Formula & System & Theory & Remark & Result \\
\hline
decomposition of adsorbed HI to adsorbed atomic H and I on silicon-terminated PtSi(011) (b < a < c axis convention) & - & rev-vdW-DF2 & the saddle is mainly another motion than the bond's breaking & transition-state I–H bond length for the bond being broken 1.75 Å; magnitude of the imaginary vibrational wavenumber at the saddle point, slab kept rigid 21 1/cm; total net Bader charge of the adsorbed species in the TS geometry -0.10 e; zero-point energy correction to the forward activation energy -0.03 eV \\
the reaction HI* → H* + I* on W(110) & - & rev-vdW-DF2 & the saddle is mainly another motion than the bond's breaking & transition-state I–H bond length for the bond being broken 1.75 Å; magnitude of the imaginary vibrational wavenumber at the saddle point, slab kept rigid 148 1/cm; total net Bader charge of the adsorbed species in the TS geometry -0.07 e; zero-point energy correction to the forward activation energy -0.03 eV \\
reaction acac* + HI* → Hacac* + I* on Ni(111) & Hacac: acetylacetone (enol), acac: acetylacetonate & rev-vdW-DF2 & - & transition-state I–H bond length for the bond being broken 1.71 Å; O-H bond length in the transition state (forming bond) 4.39 Å; magnitude of the imaginary vibrational wavenumber at the saddle point, slab kept rigid 40 1/cm; total net Bader charge of the adsorbed species in the TS geometry -0.93 e; zero-point energy correction to the forward activation energy -0.03 eV \\
reaction HI* + O* → OH* + I* on Al-terminated θ-CuAl2(001) & - & rev-vdW-DF2 & - & transition-state I–H bond length for the bond being broken 1.72 Å; H-O bond length in the transition state (forming bond) 1.56 Å; magnitude of the imaginary vibrational wavenumber at the saddle point, slab kept rigid 66 1/cm; total net Bader charge of the adsorbed species in the TS geometry -1.76 e; zero-point energy correction to the forward activation energy -0.01 eV \\
dissociation of adsorbed HI into H* and I* on Rh(111) at an I precoverage of 6.0 nm⁻² & in-plane cell area 1.01 nm² & rev-vdW-DF2 & the saddle is mainly another motion than the bond's breaking & transition-state I–H bond length for the bond being broken 1.73 Å; magnitude of the imaginary vibrational wavenumber at the saddle point, slab kept rigid 556 1/cm; total net Bader charge of the adsorbed species in the TS geometry 0.06 e; zero-point energy correction to the forward activation energy -0.04 eV \\
decomposition of adsorbed HI to adsorbed atomic H and I on silicon-terminated IrSi(011) (b < a < c axis convention) & - & rev-vdW-DF2 & the saddle is mainly another motion than the bond's breaking & transition-state I–H bond length for the bond being broken 1.64 Å; magnitude of the imaginary vibrational wavenumber at the saddle point, slab kept rigid 163 1/cm; total net Bader charge of the adsorbed species in the TS geometry 0.11 e; zero-point energy correction to the forward activation energy -0.01 eV \\
splitting of surface-bound HI into adsorbed hydrogen and iodine atoms on Al/Sc-terminated Al3Sc(111) & - & rev-vdW-DF2 & the saddle is mainly another motion than the bond's breaking & transition-state I–H bond length for the bond being broken 1.65 Å; magnitude of the imaginary vibrational wavenumber at the saddle point, slab kept rigid 395 1/cm; total net Bader charge of the adsorbed species in the TS geometry -0.05 e; zero-point energy correction to the forward activation energy -0.02 eV \\
elementary step HI(ads) + O(ads) → OH(ads) + I(ads) on Ru(0001) & - & rev-vdW-DF2 & - & transition-state I–H bond length for the bond being broken 1.71 Å; H-O bond length in the transition state (forming bond) 1.71 Å; magnitude of the imaginary vibrational wavenumber at the saddle point, slab kept rigid 244 1/cm; total net Bader charge of the adsorbed species in the TS geometry -0.74 e; zero-point energy correction to the forward activation energy -0.02 eV \\
elementary step HI(ads) + Cl(ads) → HCl(ads) + I(ads) on Co(0001) & - & rev-vdW-DF2 & - & transition-state I–H bond length for the bond being broken 1.78 Å; H-Cl bond length in the transition state (forming bond) 1.88 Å; magnitude of the imaginary vibrational wavenumber at the saddle point, slab kept rigid 58 1/cm; total net Bader charge of the adsorbed species in the TS geometry -0.41 e; zero-point energy correction to the forward activation energy -0.03 eV \\